{"compound": "beta-silicon nitride", "system": "phosphorus dopant on a silicon site next to a silicon-site vacancy, charge -3", "method": "r2SCAN", "QTAIM charge of a single N atom 1.1 Å away from the defect centre [e]": -2.14, "QTAIM charge of a single N atom 1.8 Å away from the defect centre [e]": -2.23, "average partial charge from Bader analysis of 2 nitrogen atoms 2.1 Å away from the defect center [e]": -2.23, "QTAIM charge of a single Si atom 2.7 Å away from the defect centre [e]": 3.10, "QTAIM charge of a single N atom 3.0 Å away from the defect centre [e]": -2.23, "average partial charge from Bader analysis of 2 silicon atoms 3.0 Å away from the defect center [e]": 3.08}